First-principles data

formula  symmetry  system  method  remark  result
HfZrO₄ (hafnium zirconate)  Pc, monoclinic  vacant oxygen site next to a scandium-for-hafnium substitution, on the O site with 2 Hf + 1 Zr neighbours at a mean 2.11 Å, net spin 0 μB at charge +1 and 1 μB at charge 0  r2SCAN  from an extrapolated curve; such barriers missed their lab check, and real ones can be far lower  height of the crossing point above the initial-state minimum in the configuration coordinate diagram, electron capture at q = +1 0.02 eV
θ-aluminium oxide  -  magnesium-for-aluminum substitution, on the Al site with 6 O neighbours at a mean 1.93 Å, net spin 1 μB at charge 0 and 0 μB at charge -1  HSE06  from an extrapolated curve; such barriers missed their lab check, and real ones can be far lower  E_b,p (classical, CC diagram, q = -1 before capture) 0.04 eV; ΔE_b for h⁺ capture (Marcus), initial charge state -1 0.07 eV
anatase (titanium(IV) oxide)  -  vacant titanium site, net spin 1 μB at charge -1 and 0 μB at charge -2, in a metastable form at charge -2  HISS  one charge is never the lowest (negative U); the host also self-traps holes; from an extrapolated curve; such barriers missed their lab check, and real ones can be far lower  E_b,p (classical, CC diagram, q = -2 before capture) 0.23 eV
alpha-quartz silicon(IV) oxide  -  hafnium-for-silicon substitution next to a fluorine-for-oxygen substitution, net spin 1 μB at charge 0 and 0 μB at charge -1, in a metastable form at charge -1  r2SCAN  it has rearranged away from the named sites; one charge is never the lowest (negative U); one vibration describes it poorly; such barriers missed their lab check, and real ones can be far lower  height of the crossing point above the initial-state minimum in the configuration coordinate diagram, electron capture at q = 0 0.11 eV; Marcus barrier for electron capture in charge state 0 0.12 eV; E_b,p (classical, CC diagram, q = -1 before capture) 1.17 eV; ΔE_b for h⁺ capture (Marcus), initial charge state -1 0.57 eV